First-principles data

We ran HSE06 (partly with r²SCAN force constants) + T-matrix on Cd replacing C (Cd_C) in 3C-SiC (space group No. 216) (in the q = +4 charge state) (remark: not checked against measurements; the defect's scattering is probably a little low; a charged defect's resonance can depend on the cell's size; from a small supercell, whose images affect the defect strongly; rough, as an atom is too loosely held to be harmonic) and found that its lowest phonon scattering resonance frequency (sharp or broad) from phase-shift analysis is 1.3 THz.